First-principles data

* interstitial H in amorphous In-Ga-Zn oxide (In:Ga:Zn = 2:2:1), 168-atom sample no. 6: r2SCAN + transition-state theory (remark: a learned potential made the glass; the activation energy is too high, to judge by measurements; corrected for the glass's own relaxation) activation energy Ea for diffusion of the defect with charge +1 between 100 and 400 °C 1.06 eV, common logarithm of the pre-exponential diffusion constant D₀ in cm² s⁻¹, charge state +1, 100 to 400 °C -2.2